Calculated properties

Formula	Space group	Case	Functional	Remark	Result
LaRuSi	P4/nmm	-	r2SCAN meta-GGA	-	superconducting critical temperature Tc at μ* = 0.10 1.6 K; superconducting critical temperature Tc at μ* = 0.16 0.50 K
Hg3BeTe4	P-43m	-	r2SCAN+rVV10	-	atomic volume 31.2 A^3/atom
ordered Hg0.125Cd0.875Te	F-43m	Cd 3d core-level photoemission, reference: cadmium, in space group 194	r2SCAN meta-GGA	-	EB referred to the valence-band maximum (VBM) 404.66 eV; core-level binding energy shift -0.54 eV; core-level shift excluding final-state screening -1.32 eV; core-hole screening contribution to the binding energy shift 0.78 eV
Cd5ZnO6	C2/m	hole-type charge carriers	r2SCAN+SOC	The undoped crystal's own electrons and holes change the coefficient by 10 μV/K or more up to 10¹⁹ per cm³ at 300 K, up to 10²⁰ at 600 K and up to 10²⁰ at 900 K, and the second set's often at heavier doping and lower temperature too. Those values, of which some even have their sign reversed, hang on the gap, and on giving electrons and holes the same relaxation time. r2SCAN usually makes a gap too narrow. HSE06 gives these bands a gap of 1.02 eV	thermoelectric power at 300 K and a carrier density of 1e+18 cm⁻³ 116 μV/K; thermoelectric power at 300 K and a carrier density of 1e+19 cm⁻³ 529 μV/K; thermoelectric power at 300 K and a carrier density of 1e+20 cm⁻³ 354 μV/K; thermoelectric power at 300 K and a carrier density of 1e+21 cm⁻³ 172 μV/K
Cu2SiO3	Cmc21	hole-type charge carriers	r2SCAN+SOC	-	(PF/τ)_max (300 K) 16 ×10¹⁰ W/(m K² s); (PF/τ)_max (600 K) 38 ×10¹⁰ W/(m K² s); (PF/τ)_max (900 K) 52 ×10¹⁰ W/(m K² s)
Cs6K3GaSb4	P63/mmc	-	r2SCAN+rVV10	-	F_vib including zero-point energy at 50 K 11 meV per atom; F_vib including zero-point energy at 100 K 1 meV per atom; F_vib including zero-point energy at 200 K -37 meV per atom; F_vib including zero-point energy at 298 K -87 meV per atom; F_vib including zero-point energy at 600 K -284 meV per atom; F_vib including zero-point energy at 1000 K -606 meV per atom
chalcopyrite CdSnP2	I-42d	-	r2SCAN meta-GGA	-	Frohlich parameter (hole) 0.20; Frohlich parameter (electron) 0.099
Gd2W2O9	P-1	at a temperature of 300 K	r2SCAN meta-GGA	-	phonon frequency at 50% of cumulative κ_lat (grain size 100 nm) 53 1/cm; phonon frequency at 90% of cumulative κ_lat (grain size 100 nm) 293 1/cm
BaGaAsO	P63mc	conduction electrons	r2SCAN+SOC	-	thermoelectric power at 600 K and a carrier density of 1e+18 cm⁻³ -451 μV/K; thermoelectric power at 600 K and a carrier density of 1e+19 cm⁻³ -255 μV/K; thermoelectric power at 600 K and a carrier density of 1e+20 cm⁻³ -77 μV/K
Cu2ScInO4	P-3m1	at a temperature of 300 K	r2SCAN meta-GGA	-	lattice thermal conductivity along the a axis within a single 100 nm grain 9.7 W/(m·K); b-axis κph within one 100 nm crystallite 9.7 W/(m·K); c-axis lattice thermal conductivity of a single 100 nm grain 12 W/(m·K)
ordered Ba0.5Sr0.5As	P-62m	-	r2SCAN and r2SCAN+rVV10	-	static k value 12.0
SrLa2S2F4	I4/mmm	-	r2SCAN meta-GGA	-	formation enthalpy -3.72 eV atom⁻¹
Ag2ZnGeTe4	I-4	hole-type charge carriers	r2SCAN+SOC	The undoped crystal's own electrons and holes change the coefficient by 10 μV/K or more up to 10¹⁹ per cm³ at 600 K and up to 10¹⁹ at 900 K, and the second set's often at heavier doping and lower temperature too. Those values, of which some even have their sign reversed, hang on the gap, and on giving electrons and holes the same relaxation time. r2SCAN usually makes a gap too narrow. HSE06 gives these bands a gap of 0.72 eV	(PF/τ)_max (300 K) 4.9 ×10¹⁰ W/(m K² s); (PF/τ)_max (600 K) 16 ×10¹⁰ W/(m K² s); (PF/τ)_max (900 K) 30 ×10¹⁰ W/(m K² s)
C2H6N4NaO4P	C2/c	-	r2SCAN+rVV10	-	Na phonon band center 207 1/cm; C phonon band center 1002 1/cm; P phonon band center 610 1/cm; O phonon band center 497 1/cm; N phonon band center 684 1/cm; H phonon band center 1719 1/cm
CrMoO4	Cmmm	-	HSE06 hybrid DFT	-	electronic dielectric constant 6.63; n 2.57; Δn 0.362; sub-bandgap reflectance 0.194; optical polarizability 9.89 Å³ per formula unit
B35 FeGe	-	at a temperature of 300 K	r2SCAN meta-GGA	-	median MFP of heat-carrying phonons 16 nm; median speed of heat-carrying phonons 2.7 km/s; thermal-conductivity-weighted median phonon lifetime 6.1 ps
RhPS	P213	-	r2SCAN meta-GGA	-	shortest P–S bond length 2.15 Å; shortest Rh–P bond length 2.35 Å
Ca2Sb2O2Se3	C2/m	holes	HSE06+SOC	-	thermoelectric power at 600 K and a carrier density of 1e+18 cm⁻³ 459 μV/K; thermoelectric power at 600 K and a carrier density of 1e+19 cm⁻³ 272 μV/K; thermoelectric power at 600 K and a carrier density of 1e+20 cm⁻³ 115 μV/K
Sr3Ga2O6	I4/mmm	at a temperature of 300 K	r2SCAN meta-GGA	-	κ_lat 5.7 W/(m·K); isotopically pure lattice thermal conductivity 5.7 W/(m·K); polycrystalline lattice thermal conductivity (100 nm grain size) 4.4 W/(m·K); phonon thermal diffusivity 2.2 mm²/s; volumetric specific heat at constant volume 2.53 MJ/(m³ K); anharmonic phonon line width in % of frequency (heat-capacity-weighted average) 3.0
Cs2Al2Si3O10	Fdd2	-	r2SCAN meta-GGA	-	longitudinal piezoelectric e constant maximised over direction 0.34 C/m2; maximum longitudinal piezoelectric strain coefficient 3.9 pC/N; highest shear-mode piezoelectric charge coefficient 9.2 pC/N; magnitude of the piezoelectric charge constant under hydrostatic pressure 3.9 pC/N; longitudinal g_max 63.2 mV m/N; max. thickness-mode k² 2.1 %
La2IrIn8	P4/mmm	-	r2SCAN meta-GGA	-	mean on-site interatomic force constant (IFC) for La 120 N/m; mean on-site interatomic force constant (IFC) for Ir 138 N/m; mean on-site interatomic force constant (IFC) for In 74 N/m
PbGe(PO4)2	C2/c	at a temperature of 300 K	r2SCAN meta-GGA	-	phonon frequency at 50% of cumulative κ_lat (grain size 100 nm) 142 1/cm; phonon frequency at 90% of cumulative κ_lat (grain size 100 nm) 428 1/cm
SbPO4	P21/m	conduction electrons	r2SCAN+SOC	-	thermoelectric power at 600 K and a carrier density of 1e+18 cm⁻³ -765 μV/K; thermoelectric power at 600 K and a carrier density of 1e+19 cm⁻³ -567 μV/K; thermoelectric power at 600 K and a carrier density of 1e+20 cm⁻³ -370 μV/K; thermoelectric power at 600 K and a carrier density of 1e+21 cm⁻³ -184 μV/K
CrSO4·3H2O	Cc	-	r2SCAN+U and HSE06	-	band center of the strongest IR absorption 3298 1/cm; integrated IR intensity (strongest peak) 3841 km/mol; ΣI_IR 15684 km/mol; highest longitudinal-optic (LO) polar mode frequency 3605 1/cm